Computed values

Q: What does PBEsol on HSE06 geometries give for the (Ga$_\text{Si}$–In$_\text{Si}$) defect complex in Si (charge -1, spin 1/2, about C3v symmetry, nucleus: Ga with 3 Si at 2.36 to 2.37 Å and 1 In at 2.68 Å, part of the defect and with the most spin)?
A: The net spin on the atom (in its Voronoi cell) is 0.225 electrons.

Q: What does LAK + Boltzmann transport with a constant mean free path give for PdPb2 (space group I4/mcm) (r2SCAN structure) (remark: not checked against measurements)?
A: The transverse orbital magnetoresistance Δρ/ρ (averaged over three axes, with field times mean free path at 100 T nm) is 2.9 %, the transverse orbital magnetoresistance Δρ/ρ (averaged over three axes, with field times mean free path at 1000 T nm) is 62 %, the longitudinal orbital magnetoresistance Δρ/ρ (averaged over three axes, with field times mean free path at 100 T nm) is 1.8 % and the longitudinal orbital magnetoresistance Δρ/ρ (averaged over three axes, with field times mean free path at 1000 T nm) is 27 %.

Task: estimate the harmonic transition-state theory on RPBE//rev-vdW-DF2 result for AlH$_2$I(a) → AlH$_2$(a) + I(a) on the Mo(110) facet (remark: a bond is so stretched that an adsorbate may be little more than its pieces).
Answer: log10 of the forward rate constant in s⁻¹ (200 °C) 11.8, log10 of the forward rate constant in s⁻¹ (300 °C) 11.9 and log10 of the forward rate constant in s⁻¹ (400 °C) 11.9

Task: estimate the ωB97M-V//ωB97X-D3(BJ) result for the gas-phase dissociation Hf(OEt)3⁻ → Hf(OEt)2 + OEt⁻ (remark: not checked against measurements).
Answer: dissociation energy at 0 K 3.50 eV

Task: estimate the r²SCAN on r²SCAN+rVV10 geometries result for a substrate-free HfO$_2$ film 4 cation layers thick, cut parallel to the (001) plane of the tetragonal P42/nmc crystal (3.6 x 3.6 x 5.2 Å reference cell for hkl, uncovered surfaces) (remark: not checked against measurements; it may have no barrier to the lower form; only metastable).
Answer: surface energy (mean of both faces) 1.5 J/m², energy relative to the bulk monoclinic (P21/c) phase 730.9 meV per cation and magnitude of the difference between its faces' vacuum levels 0.00 eV

Q: What does HSE06 (partly with r²SCAN force constants) + T-matrix and Boltzmann transport give for Co$_\text{Al}$ in alpha-Al$_2$O$_3$ (space group R-3c) (charge state -1, 3 unpaired electrons, free-carrier scattering neglected, directionally averaged) (remark: the same calculation in r2SCAN missed its lab check on dopants that give free carriers; the defect's scattering is probably a little low; leaves out scattering by the defect's spin or reorientation)?
A: The lattice thermal conductivity at 300 K (1e17 defects/cm³) is 37.3 W/(m K), the lattice thermal conductivity at 300 K (1e18 defects/cm³) is 37.2 W/(m K), the lattice thermal conductivity at 300 K (1e19 defects/cm³) is 36.5 W/(m K), the lattice thermal conductivity at 300 K (1e20 defects/cm³) is 31.4 W/(m K) and the lattice thermal conductivity at 300 K (1e21 defects/cm³) is 19.4 W/(m K).

Task: estimate the r²SCAN+rVV10 result for a surface Si atom (bonded to Si and 2 Ge, and to Cl of the adsorbate; 0.4 Å below the adsorbate-free surface's top heavy atom) beside reacted MoO2Cl2 (split into ClMoO2 (on Ge and Si) and Cl (on Si)) on bare Si0.5Ge0.5(100), with buckled dimers (p(2×2)) (coverage 0.82 per nm²) (remark: one random arrangement of the alloy; other products may be lower).
Answer: bond length Si-Si 2.35 Å, shortest bond length Si-Ge 2.40 Å, longest bond length Si-Ge 2.53 Å and bond length Si-Cl (to the adsorbate) 2.10 Å

Task: estimate the r²SCAN+rVV10 result for the reaction N2H4 → NH2* + NH2* (dissociative adsorption) on clean Ru(0001) (1.01 nm² supercell).
Answer: N-N distance at the transition state (a bond that the reaction breaks) 1.90 Å and lower bound on the transition state's imaginary frequency 425 cm-1